Calculated properties

- GaTl3S4 (I422): DFT (LDA) (remark: doubtful: the cell and its end members may not have kept one structure) alloy formation enthalpy from the I4/mcm parent compounds TlS and GaS 140.1 meV per atom